Calculated properties

formula & symmetry & case & expt. & theory & surface formation energy [J m-2] \\
\hline
ZnBe3Te4 & P-43m & (100) surface & - & r2SCAN+rVV10 & 0.8 \\
(11-2) Ag2HgSiTe3S surface & Cm & - & - & r2SCAN+rVV10 & 0.4 \\
BaTeS3 & Pnma & (011) surface & - & r2SCAN+rVV10 & 0.3 \\
(102) Pd2CuBe surface & P4/mmm & - & - & r2SCAN & 1.7 \\
(001) Sc5HfC4 surface & C2/m & - & - & r2SCAN & 1.4 \\
(11-20) MgHgSeS surface & P3m1 & - & - & r2SCAN+rVV10 & 0.5 \\
Sr7Pb3N2 & Pmna & (130) surface & - & r2SCAN & 0.8 \\
MgAl2S4 & Pnma & (010) surface & - & r2SCAN+rVV10 & 0.9 \\
AgInGeSe4 & I-4 & (101) surface & - & r2SCAN+rVV10 & 0.5 \\
(112) TaMo7 surface & Immm & - & - & r2SCAN & 3.2 \\
Cu2HgSnTe4 & I-42m & (001) surface & - & r2SCAN+rVV10 & 0.4 \\
(111) face-centered cubic Co surface & - & - & Co (Fm-3m): mean surface energy 2.282 J/m² (high temperature, near melting point) & r2SCAN & 2.4 \\